Calculated properties

MgPt(BO3)2 (R-3, No. 148) by r2SCAN => ab-plane hole mass 2.8 m_e, c-axis hole effective mass 1.6 m_e
C2H9AgN2O2 (P21/c, No. 14) by r2SCAN+rVV10 => c-axis hole effective mass 0.48 m_e, m_h* normal to the bc plane 14 m_e
monoclinic Gd2W3O12 by r2SCAN => hole effective mass along a direction 6° from [101] 4.7 m_e, hole effective mass along b 5.1 m_e, hole effective mass along a direction 18° from [10−1] 14 m_e
Li2AgZrF8 (I-4, No. 82) by r2SCAN => ab-plane hole mass 16 m_e, c-axis hole effective mass 22 m_e
ZnScMo3O8 (Cc, No. 9) by r2SCAN+U => valence-band hole effective mass at an angle of 2° to a 2.4 m_e, valence-band hole effective mass at an angle of 2° to the reciprocal axis c* 47 m_e
Ca6Al3Si8N18 (P1, No. 1) by r2SCAN => hole effective mass along a direction 4° from [1−10] 1.6 m_e, hole eff. mass (3° from c) 6.4 m_e, hole effective mass along a direction 15° from [110] 12 m_e
SrNbO2N (P42/mcm, No. 132) by r2SCAN => ab-plane hole mass 0.29 m_e, c-axis hole effective mass 4.8 m_e
LaNpN3 (Imma, No. 74) by r2SCAN => c-axis hole effective mass 0.60 m_e, hole effective mass along b 1.1 m_e, effective mass of holes in the a direction 1.4 m_e
RbSrNbS4 (P21/m, No. 11) by r2SCAN+rVV10 => hole effective mass along b 0.59 m_e, hole effective mass along a direction 16° from [10−1] 4.3 m_e, effective hole mass m_h parallel to [101] 12 m_e
C15H10BrClO3 (P-1, No. 2) by r2SCAN+rVV10 => hole effective mass along a direction 12° from [1−11] 4.8 m_e, valence-band hole effective mass at an angle of 3° to a 7.7 m_e
NpSnCl6 (R-3, No. 148) by r2SCAN+rVV10 => ab-plane hole mass 2.2 m_e, c-axis hole effective mass 2.3 m_e
ordered SrI1.5Cl0.5 (C2/m, No. 12) by r2SCAN+rVV10 => m_h* (6° from a*) 1.4 m_e, hole effective mass along b 2.0 m_e, hole eff. mass (6° from c) 10 m_e
EuInCl3 (Cmcm, No. 63) by r2SCAN+rVV10 => effective mass of holes in the a direction 15 m_e, c-axis hole effective mass 21 m_e
Nb3O7F (Cmmm, No. 65) by r2SCAN => c-axis hole effective mass 1.4 m_e, effective mass of holes in the a direction 2.2 m_e, hole effective mass along b 5.6 m_e
Cs2Ce2VSe6 (C2/m, No. 12) by r2SCAN+rVV10 => hole effective mass along a direction 13° from [10−1] 17 m_e, effective hole mass m_h parallel to [101] 31 m_e, hole effective mass along b 38 m_e
SrMgZnF6 (P-31c, No. 163) by r2SCAN => ab-plane hole mass 16 m_e, c-axis hole effective mass 22 m_e
Rb3AuH6 (I4/mmm, No. 139) by r2SCAN => ab-plane hole mass 1.1 m_e, c-axis hole effective mass 0.91 m_e
Zn3Ga2Cr12S24 (I-4m2, No. 119) by r2SCAN => ab-plane hole mass 3.5 m_e
SrThV2O8 (I-4m2, No. 119) by r2SCAN => ab-plane hole mass 3.2 m_e, c-axis hole effective mass 5.3 m_e
α-Eu2Mo3O12 by r2SCAN => hole effective mass along a direction 3° from [101] 8.2 m_e, valence-band hole effective mass at an angle of 22° to a 11 m_e, hole effective mass along b 14 m_e
Sb2O3 (P212121) by r2SCAN => effective mass of holes in the a direction 1.6 m_e, c-axis hole effective mass 1.8 m_e, hole effective mass along b 8.3 m_e
NaLiBa2Cl6 (P21/c, No. 14) by r2SCAN+rVV10 => valence-band hole effective mass at an angle of 9° to a 1.7 m_e, hole effective mass along b 5.0 m_e, valence-band hole effective mass at an angle of 9° to the reciprocal axis c* 5.4 m_e
RbLuGeSe3 (P21/m, No. 11) by r2SCAN+rVV10 => hole effective mass along b 0.44 m_e, effective hole mass m_h parallel to [101] 1.0 m_e
Na3Mn2CrS6 (C2/m) by r2SCAN => valence-band hole effective mass at an angle of 10° to a 1.2 m_e, hole effective mass along b 1.7 m_e, valence-band hole effective mass at an angle of 10° to the reciprocal axis c* 3.9 m_e